Computed values

H interstitial in amorphous Ga₂O₃ (180-atom supercell, sample 2) was studied in HSE06 (relaxed in HSE06) + transition-state theory with r2SCAN prefactors (remark: a learned potential made the glass; the activation energy is too high, to judge by measurements), where its activation energy of the defect's diffusivity (charge +1, 100 to 400 °C) equals 1.23 eV and its log10 of the diffusivity's Arrhenius prefactor in cm²/s (charge +1, 100 to 400 °C) equals -1.2. interstitial H in amorphous In-Ga oxide (In:Ga = 2:1) (180-atom sample no. 6) was studied in HSE06 (relaxed in HSE06) + transition-state theory with r2SCAN prefactors (remark: a learned potential made the glass; the activation energy is too high, to judge by measurements), where its activation energy of the defect's diffusivity (charge +1, 100 to 400 °C) equals 1.41 eV and its log10 of the diffusivity's Arrhenius prefactor in cm²/s (charge +1, 100 to 400 °C) equals -1.1. interstitial H in amorphous In-Ga-Zn-O with an In:Ga:Zn atomic ratio of 1:3:6 (154-atom supercell, sample 7) was studied in HSE06 (relaxed in HSE06) + transition-state theory with r2SCAN prefactors (remark: a learned potential made the glass; the activation energy is too high, to judge by measurements), where its activation energy of the defect's diffusivity (charge +1, 100 to 400 °C) equals 1.15 eV and its log10 of the diffusivity's Arrhenius prefactor in cm²/s (charge +1, 100 to 400 °C) equals -1.2. H at an interstitial site in amorphous In-Ga oxide (In:Ga = 1:2 at. ratio) (180-atom supercell, sample 3) was studied in r2SCAN + transition-state theory (remark: a learned potential made the glass; the activation energy is too high, to judge by measurements), where its activation energy of the defect's diffusivity (charge +1, 100 to 400 °C) equals 1.09 eV and its log10 of the diffusivity's Arrhenius prefactor in cm²/s (charge +1, 100 to 400 °C) equals -1.5. Within HSE06 (relaxed in HSE06) + transition-state theory with r2SCAN prefactors, vacant O site in amorphous InGaZnO₄ (168-atom supercell, sample 7) (remark: a learned potential made the glass; not checked against measurements; corrected for the glass's own relaxation) is found to have an activation energy of the defect's diffusivity (charge +2, 100 to 400 °C) of 1.47 eV and a log10 of the diffusivity's Arrhenius prefactor in cm²/s (charge +2, 100 to 400 °C) of -0.5. Within HSE06 + transition-state theory with r2SCAN prefactors, H at an interstitial site in amorphous Ga-Zn oxide (Ga:Zn = 2:1 at. ratio) (168-atom supercell, sample 6) (remark: a learned potential made the glass; the activation energy is too high, to judge by measurements) is found to have an activation energy of the defect's diffusivity (charge +1, 100 to 400 °C) of 1.30 eV and a log10 of the diffusivity's Arrhenius prefactor in cm²/s (charge +1, 100 to 400 °C) of -1.2. O vacancy in amorphous In–Ga–Zn–O with a cation ratio In:Ga:Zn of 1:3:2 (168-atom supercell, sample 6) was studied in HISS + transition-state theory with r2SCAN prefactors (remark: a learned potential made the glass; not checked against measurements), where its activation energy of the defect's diffusivity (charge +2, 100 to 400 °C) equals 1.90 eV and its log10 of the diffusivity's Arrhenius prefactor in cm²/s (charge +2, 100 to 400 °C) equals -2.5. Within HSE06 + transition-state theory with r2SCAN prefactors, O vacancy in amorphous In–Ga–Zn–O with a cation ratio In:Ga:Zn of 10:1:1 (mean over samples) (remark: a learned potential made the glass; not checked against measurements) is found to have an activation energy of the defect's diffusivity (charge +2, 100 to 400 °C) of 1.26 eV. Within r2SCAN + transition-state theory, an O vacancy in amorphous Ga-Zn oxide (Ga:Zn = 1:1) (162-atom sample no. 3) (remark: a learned potential made the glass; not checked against measurements) is found to have an activation energy of the defect's diffusivity (charge +2, 100 to 400 °C) of 1.49 eV and a log10 of the diffusivity's Arrhenius prefactor in cm²/s (charge +2, 100 to 400 °C) of -0.1. interstitial H in amorphous In-Ga oxide (In:Ga = 1:1) (180-atom sample no. 7) was studied in HSE06 + transition-state theory with r2SCAN prefactors (remark: a learned potential made the glass; the activation energy is too high, to judge by measurements), where its activation energy of the defect's diffusivity (charge +1, 100 to 400 °C) equals 1.64 eV and its log10 of the diffusivity's Arrhenius prefactor in cm²/s (charge +1, 100 to 400 °C) equals -0.9. O vacancy in amorphous In–Ga–Zn–O with a cation ratio In:Ga:Zn of 2:1:1 (171-atom supercell, sample 4) was studied in HISS + transition-state theory with r2SCAN prefactors (remark: a learned potential made the glass; not checked against measurements; the highest saddle's energy is only estimated; corrected for the glass's own relaxation), where its activation energy of the defect's diffusivity (charge +2, 100 to 400 °C) equals 1.06 eV and its log10 of the diffusivity's Arrhenius prefactor in cm²/s (charge +2, 100 to 400 °C) equals -2.0. Within r2SCAN + transition-state theory, an O vacancy in amorphous In-Ga-Zn oxide (In:Ga:Zn = 1:2:1) (171-atom sample no. 7) (remark: a learned potential made the glass; not checked against measurements) is found to have an activation energy of the defect's diffusivity (charge +2, 100 to 400 °C) of 1.74 eV and a log10 of the diffusivity's Arrhenius prefactor in cm²/s (charge +2, 100 to 400 °C) of -1.7. interstitial H in amorphous In-Ga-Zn-O with an In:Ga:Zn atomic ratio of 4:2:3 (168-atom supercell, sample 5) was studied in HSE06 + transition-state theory with r2SCAN prefactors (remark: a learned potential made the glass; the activation energy is too high, to judge by measurements; the highest saddle's energy is only estimated), where its activation energy of the defect's diffusivity (charge +1, 100 to 400 °C) equals 1.50 eV and its log10 of the diffusivity's Arrhenius prefactor in cm²/s (charge +1, 100 to 400 °C) equals 0.0. O vacancy in amorphous In–Ga–Zn–O with a cation ratio In:Ga:Zn of 2:1:3 (162-atom supercell, sample 5) was studied in HSE06 (relaxed in HSE06) + transition-state theory with r2SCAN prefactors (remark: a learned potential made the glass; not checked against measurements), where its activation energy of the defect's diffusivity (charge +2, 100 to 400 °C) equals 1.42 eV and its log10 of the diffusivity's Arrhenius prefactor in cm²/s (charge +2, 100 to 400 °C) equals -2.1. Within DD-PBE0 + transition-state theory with r2SCAN prefactors, an O vacancy in amorphous In-Zn oxide (In:Zn = 1:5) (150-atom sample no. 6) (remark: a learned potential made the glass; not checked against measurements) is found to have an activation energy of the defect's diffusivity (charge +2, 100 to 400 °C) of 1.03 eV and a log10 of the diffusivity's Arrhenius prefactor in cm²/s (charge +2, 100 to 400 °C) of -2.3. Within HISS + transition-state theory with r2SCAN prefactors, interstitial H in amorphous In-Ga-Zn-O with an In:Ga:Zn atomic ratio of 1:1:4 (156-atom supercell, sample 6) (remark: a learned potential made the glass; the activation energy is too high, to judge by measurements) is found to have an activation energy of the defect's diffusivity (charge +1, 100 to 400 °C) of 1.35 eV and a log10 of the diffusivity's Arrhenius prefactor in cm²/s (charge +1, 100 to 400 °C) of -0.9. interstitial H in amorphous In-Ga-Zn-O with an In:Ga:Zn atomic ratio of 5:1:3 (168-atom supercell, sample 4) was studied in r2SCAN + transition-state theory (remark: a learned potential made the glass; the activation energy is too high, to judge by measurements), where its activation energy of the defect's diffusivity (charge +1, 100 to 400 °C) equals 1.28 eV and its log10 of the diffusivity's Arrhenius prefactor in cm²/s (charge +1, 100 to 400 °C) equals -2.3. H at an interstitial site in amorphous In-Zn oxide (In:Zn = 2:1 at. ratio) (168-atom supercell, sample 1) was studied in r2SCAN + transition-state theory (remark: a learned potential made the glass; the activation energy is too high, to judge by measurements), where its activation energy of the defect's diffusivity (charge +1, 100 to 400 °C) equals 1.16 eV and its log10 of the diffusivity's Arrhenius prefactor in cm²/s (charge +1, 100 to 400 °C) equals -1.2. vacant O site in amorphous Ga–Zn oxide (Ga:Zn = 5:1) (174-atom supercell, sample 4) was studied in HSE06 (relaxed in HSE06) + transition-state theory with r2SCAN prefactors (remark: a learned potential made the glass; not checked against measurements), where its activation energy of the defect's diffusivity (charge +2, 100 to 400 °C) equals 1.43 eV and its log10 of the diffusivity's Arrhenius prefactor in cm²/s (charge +2, 100 to 400 °C) equals -1.5. O vacancy in amorphous In–Ga–Zn–O with a cation ratio In:Ga:Zn of 2:3:1 (174-atom supercell, sample 7) was studied in DD-PBE0 + transition-state theory with r2SCAN prefactors (remark: a learned potential made the glass; not checked against measurements; a lower path may be missing), where its activation energy of the defect's diffusivity (charge +2, 100 to 400 °C) equals 1.77 eV and its log10 of the diffusivity's Arrhenius prefactor in cm²/s (charge +2, 100 to 400 °C) equals -0.7. vacant O site in amorphous Ga–Zn oxide (Ga:Zn = 1:5) (150-atom supercell, sample 6) was studied in HSE06 + transition-state theory with r2SCAN prefactors (remark: a learned potential made the glass; not checked against measurements; corrected for the glass's own relaxation), where its activation energy of the defect's diffusivity (charge +2, 100 to 400 °C) equals 1.27 eV and its log10 of the diffusivity's Arrhenius prefactor in cm²/s (charge +2, 100 to 400 °C) equals -1.6. Within HSE06 (relaxed in HSE06) + transition-state theory with r2SCAN prefactors, an O vacancy in amorphous In-Ga-Zn oxide (In:Ga:Zn = 1:4:1) (174-atom sample no. 2) (remark: a learned potential made the glass; not checked against measurements) is found to have an activation energy of the defect's diffusivity (charge +2, 100 to 400 °C) of 1.14 eV and a log10 of the diffusivity's Arrhenius prefactor in cm²/s (charge +2, 100 to 400 °C) of -1.9. Within r2SCAN + transition-state theory, H at an interstitial site in amorphous In-Zn oxide (In:Zn = 1:1 at. ratio) (mean over samples) (remark: a learned potential made the glass; the activation energy is too high, to judge by measurements) is found to have an activation energy of the defect's diffusivity (charge +1, 100 to 400 °C) of 1.15 eV. H at an interstitial site in amorphous In-Zn oxide (In:Zn = 5:1 at. ratio) (174-atom supercell, sample 7) was studied in HISS + transition-state theory with r2SCAN prefactors (remark: a learned potential made the glass; the activation energy is too high, to judge by measurements), where its activation energy of the defect's diffusivity (charge +1, 100 to 400 °C) equals 1.34 eV and its log10 of the diffusivity's Arrhenius prefactor in cm²/s (charge +1, 100 to 400 °C) equals -1.0. Within HSE06 (relaxed in HSE06) + transition-state theory with r2SCAN prefactors, vacant O site in amorphous In₂O₃ (180-atom supercell, sample 2) (remark: a learned potential made the glass; not checked against measurements; corrected for the glass's own relaxation) is found to have an activation energy of the defect's diffusivity (charge +2, 100 to 400 °C) of 0.95 eV and a log10 of the diffusivity's Arrhenius prefactor in cm²/s (charge +2, 100 to 400 °C) of -1.7. vacant O site in amorphous In–Ga oxide (In:Ga = 3:1) (180-atom supercell, sample 8) was studied in DD-PBE0 + transition-state theory with r2SCAN prefactors (remark: a learned potential made the glass; not checked against measurements; the highest saddle's energy is only estimated; corrected for the glass's own relaxation), where its activation energy of the defect's diffusivity (charge +2, 100 to 400 °C) equals 1.62 eV and its log10 of the diffusivity's Arrhenius prefactor in cm²/s (charge +2, 100 to 400 °C) equals 0.4. H at an interstitial site in amorphous In-Zn oxide (In:Zn = 1:3 at. ratio) (153-atom supercell, sample 3) was studied in HSE06 + transition-state theory with r2SCAN prefactors (remark: a learned potential made the glass; the activation energy is too high, to judge by measurements), where its activation energy of the defect's diffusivity (charge +1, 100 to 400 °C) equals 1.48 eV and its log10 of the diffusivity's Arrhenius prefactor in cm²/s (charge +1, 100 to 400 °C) equals -1.0. O vacancy in amorphous In–Ga–Zn–O with a cation ratio In:Ga:Zn of 3:1:2 (mean over samples) was studied in r2SCAN + transition-state theory (remark: a learned potential made the glass; not checked against measurements), where its activation energy of the defect's diffusivity (charge +2, 100 to 400 °C) equals 1.39 eV. interstitial H in amorphous In-Sn-Zn oxide (In:Sn:Zn = 3:1:2) (145-atom sample no. 1) was studied in DD-PBE0 + transition-state theory with r2SCAN prefactors (remark: a learned potential made the glass; the activation energy is too high, to judge by measurements), where its activation energy of the defect's diffusivity (charge +1, 100 to 400 °C) equals 1.15 eV and its log10 of the diffusivity's Arrhenius prefactor in cm²/s (charge +1, 100 to 400 °C) equals -2.3.